First-principles data

Within DFT (r2SCAN), Mg3PdCu [Cmcm] is found to have a ħω_p (intraband, unscreened) of 7.27 eV, a minimum Drude plasma frequency over polarization directions of 6.89 eV, a lowest plasmon excitation energy of 11.67 eV, a −ε<sub>1</sub>/ε<sub>2</sub> at 633 nm of 1.0, a solar absorptance at zero transmittance of 21 % and a visible light transmittance of a 10 nm film of 31 %.
Within r²SCAN+rVV10, CaInAs [P4/nmm] is found to have a shortest In–As bond length of 2.54 Å and a shortest Ca–As bond length of 2.96 Å.